Calculated properties

PBEsol run on Co8Nb2TaW in No. 156, Zr_Nb center (next to 12 Co, 1 Nb and 3 W), 1 in 6 finished: density of states within about 0.4 eV of the Fermi level = 1.475 states/eV per atom
PBEsol run on Sb11Sn in No. 156, Sb_i^× center, 48-atom cell finished: density of states within about 0.4 eV of the Fermi level = 0.389 states/eV per atom
PBEsol run on Al3CuTi4 in No. 123 finished: density of states within about 0.4 eV of the Fermi level = 0.899 states/eV per atom
PBEsol run on BSc5 in No. 12 finished: density of states within about 0.4 eV of the Fermi level = 1.417 states/eV per atom
PBEsol run on Ag2Al3Ca3MgTl6 in No. 22 finished: density of states within about 0.4 eV of the Fermi level = 0.331 states/eV per atom
PBEsol run on B2Ba2ClO6Yb in No. 11, Vac_B^× center (site 1 of 2), 48-atom cell finished: density of states within about 0.4 eV of the Fermi level = 1.398 states/eV per atom
r2SCAN run on Ba2Sr3Ga5Sn in P-6m2 (remark: doubtful) finished: density of states within about 0.4 eV of the Fermi level = 0.279 states/eV per atom
PBEsol run on Ir5Sn7 in I4mm, In substituting for Sn (site 1 of 3), 1 in 21 finished: density of states within about 0.4 eV of the Fermi level = 0.401 states/eV per atom
MS0 run on Cr3Ge2V3 in No. 155 finished: density of states within about 0.4 eV of the Fermi level = 0.546 states/eV per atom
PBEsol run on As3P2SbSc6 in No. 12, Sn_P center, 1 in 6 (remark: doubtful: it relaxed to a cell whose proportions differ from the given one's by over 8%) finished: density of states within about 0.4 eV of the Fermi level = 0.245 states/eV per atom
r2SCAN run on C2InNb4Si in No. 187, Nb_i^× center, 32-atom cell finished: density of states within about 0.4 eV of the Fermi level = 0.401 states/eV per atom
HSE06 run on In3Sc12Ti in No. 123, O_i^× center, 32-atom cell finished: density of states within about 0.4 eV of the Fermi level = 0.996 states/eV per atom
HSE06 run on Hf5N6Zr in No. 155, N_i^× center, 48-atom cell finished: density of states within about 0.4 eV of the Fermi level = 0.189 states/eV per atom
GAM run on A15 Cr3Rh in Pm-3n, Fe substituting for Rh, 1 in 8 finished: density of states within about 0.4 eV of the Fermi level = 1.468 states/eV per atom, spin polarisation near the Fermi level = 10.88 %, net spin moment of the cell = 16.41 μB, largest spin moment on one atom = 3.059 μB
PBEsol run on Mn8NbRu3 in No. 156, Vac_Mn^× center (site 1 of 4), 36-atom cell finished: density of states within about 0.4 eV of the Fermi level = 1.200 states/eV per atom
LDA run on TiMoSe4, As substituting for Se (next to 1 Mo and 2 Ti) in a sheet, 6.25% As finished: density of states within about 0.4 eV of the Fermi level = 0.635 states/eV per atom